DFT results

Compound	Space group	Method	Result
ordered Ga₀.₅Al₀.₅P₀.₇₅As₀.₂₅	Pmm2, No. 25	PET-OMat-S (machine-learned potential)	shear modulus (Hill average) 45.74 GPa; Young's modulus (Hill average) 113.9 GPa
ordered AlSb₀.₅As₀.₅	P4̄m2, No. 115	r2SCAN+D3(BJ)	shear modulus (Hill average) 38.05 GPa; Young's modulus (Hill average) 95.90 GPa; energy of mixing from AlAs and AlSb in the F-43m structure 39.51 meV/atom; Poisson's ratio (Hill average) 0.260; longitudinal speed of sound in a polycrystal 5.385 km/s; transverse speed of sound in a polycrystal 3.066 km/s